Simulation summary

Ti2MoGa (space group Fm-3m, No. 225) was studied in r2SCAN, where its bulk modulus B equals 163 GPa. Within r2SCAN, Mo2SiO5 (space group C2/m, No. 12) is found to have a net spin moment of 0.00 μB per atom.